When a (210) slab of orthorhombic TiNiP in No. 62 (nonmagnetic calculation) is calculated with r²SCAN, the work function φ is 4.3 eV.
We ran PBEsol on a (110) slab of cubic Mo$_6$IrSi in No. 200 and found that its work function φ is 4.3 eV.
We ran r²SCAN on a (001) slab of orthorhombic Au$_2$Cd$_3$ in No. 63 and found that its work function φ is 4.5 eV.
When a (010) slab of orthorhombic Sm$_{11}$Rh$_4$Hg$_9$ in No. 65 is calculated with r²SCAN, the work function φ is 3.6 eV.
When a (0001) slab of trigonal Ti$_2$Be$_2$C$_3$ in No. 164 is calculated with r²SCAN, the work function φ is 3.7 eV.
We ran r²SCAN on a (100) slab of cubic PaRu$_3$B in No. 221 and found that its work function φ is 3.5 eV.
When a (011) slab of orthorhombic Rh$_2$PdSi in No. 62 is calculated with r²SCAN, the work function φ is 4.9 eV.
We ran r²SCAN on a (031) slab of orthorhombic ZrCu$_6$Ga$_6$ in No. 71 and found that its work function φ is 4.4 eV.
We ran r²SCAN on a (10$\bar{1}$1) slab of hexagonal vanadium disilicide and found that its work function φ is 4.7 eV. When VSi2 (P6222) is measured, the work function is 3.2 eV (298 K).
When a (10$\bar{1}$0) slab of hexagonal Mg$_2$Zn$_3$Ga in No. 194 is calculated with r²SCAN, the work function φ is 3.9 eV.
We ran r2SCAN+rVV10 on a (001) slab of orthorhombic HfRhBi in No. 62 and found that its work function φ is 4.0 eV.
When a (130) slab of orthorhombic ThTc$_2$SiC in No. 63 is calculated with r²SCAN, the work function φ is 4.2 eV.